Simulation summary

We ran DFT (r2SCAN) on SrMg₄Pt in Pmma and found that its field gradient Vzz (Sr) is 3.86 ×10²¹ V/m², its field gradient's asymmetry (Sr) is 0.85, its quadrupole coupling size (Sr) is 28.5 MHz and its highest NQR line (Sr) is 4.46 MHz. When Ti₆Be₂₃ in Fm3̄m is calculated with DFT (r2SCAN), the unscreened plasma energy of free electrons is 2.53 eV, the lowest plasmon is 18.62 eV, the sunlight absorbed by an opaque piece is 43 %, the daylight through a 10 nm film is 20 % and the mean interband ε2 from 800 to 2500 nm is 38. We ran DFT (r2SCAN) on RaTi(AsO₄)₂ in C2/m and found that its hole mass (along b) is 1.5 m_e, its hole mass (at 13° from [10−1]) is 2.5 m_e and its hole mass (at 10° from [101]) is 26 m_e. We ran DFT (r2SCAN) on HfRuAl in Cmcm and found that its resistivity times mean free path along worst axis is 18.4 ×10⁻¹⁶ Ω m². When WPd₄Au in Pmmm is calculated with DFT (r2SCAN), the elastic constant (C44) is 96.7 GPa, the elastic constant (C55) is 44.3 GPa and the elastic constant (C66) is 103 GPa. When MgAg₈ in I4/mmm is calculated with DFT (r2SCAN), the mean interband ε2 from 800 to 2500 nm is 8.8. We ran DFT (r2SCAN) on Li₈Sb₂Po in Immm and found that its field gradient Vzz (Sb) is -4.31 ×10²¹ V/m², its field gradient's asymmetry (Sb) is 0.83, its quadrupole coupling size (Sb) is 56.5 MHz, its highest NQR line (Sb) is 15.4 MHz, its field gradient Vzz (Po) is -14.8 ×10²¹ V/m² and its field gradient's asymmetry (Po) is 0.85. We ran DFT (r2SCAN) on LaRuZn₂ in P2₁/m and found that its electrons per atom (filled shells, La 5d) is 2.7, its band centre from the Fermi level (filled shells, La 5d) is -2.28 eV, its electrons per atom (filled shells, La 4f) is 0.3, its band centre from the Fermi level (filled shells, La 4f) is -1.35 eV, its electrons per atom (filled shells, Ru 4d) is 7.7 and its band centre from the Fermi level (filled shells, Ru 4d) is -1.75 eV. We ran DFT (r2SCAN) on Mg8Pd2Zn in C2/m and found that its colour CIELAB (L*) is 91, its colour CIELAB (a*) is 1, its colour CIELAB (b*) is 3 and its colour CIELAB (C*) is 3. When Ga2Al3 in R-3m is calculated with DFT (r2SCAN), the field gradient Vzz (Ga) is -2.83 ×10²¹ V/m², the field gradient's asymmetry (Ga) is 0.00, the quadrupole coupling size (Ga) is 11.7 MHz and the highest NQR line (Ga) is 5.85 MHz. When Tl3BiBr6 in P21/c is calculated with r²SCAN+rVV10, the electrons per atom (filled shells, Tl 6s) is 2.0, the band centre from the valence band top (filled shells, Tl 6s) is -3.80 eV, the electrons per atom (filled shells, Tl 6p) is 0.8, the electrons per atom (filled shells, Bi 6s) is 2.0, the band centre from the valence band top (filled shells, Bi 6s) is -9.91 eV and the electrons per atom (filled shells, Bi 6p) is 2.0. We ran DFT (r2SCAN) on Nb₈N in P4₂/mnm and found that its states at the Fermi level per eV per atom of its element (Nb 4d) is 0.80 and its states at the Fermi level per eV per atom of its element (N 2p) is 0.065. When BaSr₂S₃ in Immm is calculated with r²SCAN+rVV10, the bulk over shear modulus is 1.61, the longitudinal sound speed is 4.91 km/s, the transverse sound speed is 2.86 km/s, the mean sound speed is 3.18 km/s, the Debye temperature is 307 K and the minimum lattice thermal conductivity is 0.63 W/(m K). When C₂₀H₃₂O₆ in C2 is calculated with r²SCAN+rVV10, the electron mass (at 16° from a) is 4.4 m_e, the electron mass (at 16° from the normal to the ab plane) is 8.2 m_e and the electron mass (along b) is 9.1 m_e. We ran r²SCAN+U on Zn₂Ni₉O₁₃ in C2/m and found that its net magnetic moment is 0.02 μB/atom. When Ni₂RhCu₂ in C2/m is calculated with DFT (r2SCAN), the states at the Fermi level per eV per atom of its element (Ni 3d) is 1.25, the states at the Fermi level per eV per atom of its element (Rh 4d) is 1.30 and the states at the Fermi level per eV per atom of its element (Cu 3d) is 0.27.